Calculated properties

1. lithium vanadium oxide LiV3O4 (I4/mmm, no. 139): DFT-HSE06 largest atomic moment 1.99 μB, magnetisation 0.00 T, lead of parallel spins over the best other order -262 meV per magnetic atom
2. silver manganese gallium telluride Ag2MnGaTe4 (P2221, no. 17): DFT-r2SCAN largest atomic moment 4.17 μB, magnetisation 0.19 T, size of the spin polarisation at Fermi level 100 %, lead of parallel spins over the best other order 13 meV per magnetic atom
3. LiCoTiNbO6 (R3, no. 146): r²SCAN+U largest atomic moment 2.57 μB, magnetisation 0.00 T, lead of parallel spins over the best other order -2 meV per magnetic atom
4. Ag7Cr2F9 (P3): DFT-r2SCAN largest atomic moment 2.35 μB, magnetisation 0.00 T, size of the spin polarisation at Fermi level 0.0 %, lead of parallel spins over the best other order -19 meV per magnetic atom
5. potassium ruthenium chloride KRuCl6 (F-43m, no. 216): r²SCAN+rVV10 largest atomic moment 1.79 μB, magnetisation 0.00 T, lead of parallel spins over the best other order -24.1 meV per magnetic atom
6. gillespite II (BaFeSi4O10): r²SCAN+U (remark: the magnetic order is undecided) largest atomic moment 3.39 μB, magnetisation 0.21 T, lead of parallel spins over the best other order 0.0 meV per magnetic atom
7. potassium thallium iron oxide KTlFe2O4 (R-3, no. 148): DFT-r2SCAN largest atomic moment 3.48 μB, magnetisation 0.00 T, lead of parallel spins over the best other order -461 meV per magnetic atom
8. lanthanum antimonide La2Sb (I4/mmm, no. 139): r²SCAN+rVV10 largest atomic moment 0.20 μB, magnetisation 0.10 T, size of the spin polarisation at Fermi level 12 %, lead of parallel spins over the best other order 3 meV per magnetic atom
9. yttrium titanium silicide YTi2Si2 (I4/mmm, no. 139): DFT-r2SCAN largest atomic moment 0.70 μB, magnetisation 0.00 T, size of the spin polarisation at Fermi level 0.0 %, lead of parallel spins over the best other order -7 meV per magnetic atom
10. BaRhSbF (P4/nmm, no. 129): DFT-r2SCAN (remark: the magnetic order is undecided) largest atomic moment 0.28 μB, magnetisation 0.04 T, size of the spin polarisation at Fermi level 5 %, lead of parallel spins over the best other order 0.0 meV per magnetic atom
11. chromium vanadium oxide Cr5V3O16 (P1, no. 1): r²SCAN+U largest atomic moment 2.26 μB, magnetisation 0.65 T, size of the spin polarisation at Fermi level 100 %, lead of parallel spins over the best other order 10 meV per magnetic atom
12. rubidium iron nickel arsenide RbFe3Ni2As2 (R-3m, no. 166): DFT-r2SCAN largest atomic moment 3.10 μB, magnetisation 0.80 T, size of the spin polarisation at Fermi level 25 %, lead of parallel spins over the best other order 0.0 meV per magnetic atom